Computed values

CuO4Pd3 [Cmmm] (temperature: 300) was studied in Boltzmann equation in the hybrid HSE06 (remark: without scattering by spins), where its orientation-averaged phonon thermal conductivity at 300 K calculated with the HSE06 hybrid functional equals 86.1 W/(m K), its smallest principal value of the HSE06 BTE lattice thermal conductivity tensor at 300 K equals 77.33 W/(m K) and its ratio of maximum to minimum directional lattice thermal conductivity at 300 K from the Boltzmann transport equation with HSE06 equals 1.29.
SeCl2 [P212121] was studied in r2SCAN+D4, where its density ρ equals 2.86 g cm⁻³ and its energy above the convex hull of competing phases equals 106 meV per atom.